Calculated properties

According to r2SCAN on r2SCAN+rVV10 geometries, a surface Ir atom (bonded to 9 Ir, and to C of the adsorbate; 0.1 Å above the adsorbate-free surface's top heavy atom; one of 2 alike) beside intact adsorbed C2H2 on clean Ir(111) surface (surface coverage 0.98 nm⁻²) has a ground-state QTAIM charge of Ir of 0.07 e and an atoms-in-molecules (AIM) charge on Ir with the core vacancy present and its charge counted of -0.10 e.